## sodium cadmium manganese chloride (Na2CdMnCl6) [R3]
LDA results
largest spin moment on one atom: 4.226 μB
magnetocrystalline anisotropy (positive for an easy axis): -0.003 meV/atom
magnetocrystalline anisotropy per volume (positive for an easy axis): -0.019 MJ/m³
orbital moment of the most magnetic element: 0.006 μB

## Ru-Pt-Al compound RuPtAl2 [Fmm2]
r2SCAN+rVV10 results
remark: doubtful: it includes the strain energy of another functional's geometry
energy relative to the P4/mmm order with 67% unlike pairs: 31.85 meV/atom